We ran Boltzmann equation in r2SCAN+U, with Mo's mass set to 27 on Mg1 Mo2 O4 [Fd-3m] (temperature: 300, grain: 50, mass of: Mo, mass: 27.0) (remark: without scattering by spins) and found that its lattice thermal conductivity along b at 300 K by the Boltzmann equation in r2SCAN+U, with one element's mass changed is 40.10 W/(m K), its lattice thermal conductivity along c at 300 K by the Boltzmann equation in r2SCAN+U, with one element's mass changed is 40.10 W/(m K) and its mean lattice thermal conductivity in grains of 50 nm at 300 K by the Boltzmann equation in r2SCAN+U, with one element's mass changed is 16.06 W/(m K).